the monoclinic Zn3SbTe2(13-1) surface (Cc) was studied in r2SCAN+rVV10, where its γ_surf equals 0.39 J m⁻².

the rhombohedral La6Cu7Sb8(4-3-11) surface (R3) was studied in r2SCAN meta-GGA, where its γ_surf equals 0.92 J m⁻².

Within r2SCAN meta-GGA, the (0001) facet of hexagonal Al2O3 (alumina) (P6_3/mmc) is found to have a γ_surf of 1.81 J m⁻². In the lab, Al2O3 (phase not stated) shows a mean surface energy of 0.905 J/m² (polycrystal).

Within r2SCAN+rVV10, the hexagonal Nb3TeS3(21-30) surface (P6_3/m) is found to have a γ_surf of 0.83 J m⁻².